{"compound": "Y3Sc2In2N7", "space_group": "R3m, no. 160", "system": "titanium dopant on an yttrium site (site 1 of 3), 1 in 9", "method": "HSE06", "remark": "doubtful: it includes the strain energy of another functional's geometry", "energy of substitution [eV]": 0.89}
{"compound": "Sn4Si4C5Ge3", "space_group": "P1, no. 1", "system": "iron dopant on a silicon site (site 2 of 4), 1 in 8", "method": "HSE06", "remark": "doubtful: it includes the strain energy of another functional's geometry", "energy of substitution [eV]": 0.85}
{"compound": "AgCu3Zn4", "space_group": "P4/mmm, no. 123", "system": "cadmium dopant on a copper site (site 3 of 3), 1 in 12", "method": "PET-OMAD-S (machine-learned potential)", "energy of substitution [eV]": 0.62}
{"compound": "KAuC2", "space_group": "P4/mmm, no. 123", "system": "mercury dopant on a gold site, 1 in 8", "method": "AM05", "remark": "doubtful: it includes the strain energy of another functional's geometry", "energy of substitution [eV]": 1.35}
{"compound": "ordered Mg0.125Cd0.125Hg0.75S", "space_group": "P-42m, no. 111", "system": "tellurium dopant on a sulfur site (next to 1 Cd and 3 Hg), 1 in 16", "method": "PBEsol+D3", "remark": "doubtful: it includes the strain energy of another functional's geometry", "energy of substitution [eV]": 1.07}
{"compound": "Ag6SiSO8", "space_group": "I4_1/amd, no. 141", "system": "niobium dopant on a silver site (5-fold site), 1 in 12", "method": "N12", "remark": "doubtful: it includes the strain energy of another functional's geometry", "energy of substitution [eV]": -1.82}
{"compound": "Zr2WGe2", "space_group": "P4/mbm, no. 127", "system": "niobium dopant on a zirconium site, 1 in 12", "method": "r²SCAN", "energy of substitution [eV]": 1.05}
{"compound": "Sr2YAsO6", "space_group": "R-3, no. 148", "system": "silicon dopant on an arsenic site, 1 in 4", "method": "MACE-MPA-0 (machine-learned potential)", "energy of substitution [eV]": -3.01}
{"compound": "Cd5Hg3Se4Te4", "space_group": "Pm", "system": "Ga substituting for Hg (site 1 of 3), 1 in 6", "method": "MACE-MPA-0 (machine-learned potential)", "energy of substitution [eV]": -0.29}
{"compound": "Hf3Ta2S5Se5", "space_group": "P3m1, no. 156", "system": "iodine dopant on a sulfur site (site 1 of 5), 1 in 15", "method": "optB88-vdW", "remark": "doubtful: it includes the strain energy of another functional's geometry", "energy of substitution [eV]": 0.58}
{"compound": "Ba5Bi3", "space_group": "P6_3/mcm, no. 193", "system": "cesium dopant on a barium site (14-fold site), 1 in 20", "method": "optB88-vdW", "remark": "doubtful: it includes the strain energy of another functional's geometry", "energy of substitution [eV]": 0.64}
{"compound": "Cu2CdSiS4", "space_group": "Pmn2_1, no. 31", "system": "bromine dopant on a sulfur site (site 2 of 3), 1 in 16", "method": "HSE06", "energy of substitution [eV]": 1.95}